Si(100)-(2×1) surface with all dimers doubly occupied by Cl (one per dimer atom), one impact of a neutral 50 eV Ar atom, incident at 55° from the normal, on a line that passes 1.76 Å from Cl 1.9 Å above the top and 0.50 Å from Cl 1.9 Å above the top, slab at 0 K by r²SCAN (remark: not checked against measurements; one trajectory, not a mean) → post-impact energy of the relaxed slab and all species leaving it, kinetic energy excluded, with respect to the original slab and the isolated projectile 4.97 eV
fluorinated monoclinic HfO2(-111), with 18.3 F per nm², one impact of a neutral 15 eV Ar atom, incident along the normal, aimed at a point 0.1 Å from the highest atom, which is F, on a line that passes 0.08 Å from F 1.8 Å above the top and 0.69 Å from Hf at the top, slab at 0 K by r2SCAN+rVV10 on r2SCAN geometries (remark: not checked against measurements; one trajectory, not a mean) → post-impact energy of the relaxed slab and all species leaving it, kinetic energy excluded, with respect to the original slab and the isolated projectile 1.35 eV
uncovered W(100) substrate, one impact of a neutral 25 eV He atom, incident along the normal, on a line that passes 0.81 Å from W at the top and 1.67 Å from W 1.5 Å below the top, slab at 0 K by r²SCAN (remark: not checked against measurements; one trajectory, not a mean; too near zero to tell its sign) → post-impact energy of the relaxed slab and all species leaving it, kinetic energy excluded, with respect to the original slab and the isolated projectile 0.00 eV
bare Si0.5Ge0.5(100), with buckled dimers (p(2×2)), one impact of a neutral 25 eV Ar atom, incident along the normal, aimed at a point 0.1 Å from the highest atom, which is Ge, on a line that passes 0.09 Å from Ge at the top and 1.84 Å from Ge 1.7 Å below the top, slab at 0 K by r²SCAN (remark: not checked against measurements; a longer run might end differently; one trajectory, not a mean) → post-impact energy of the relaxed slab and all species leaving it, kinetic energy excluded, with respect to the original slab and the isolated projectile 3.14 eV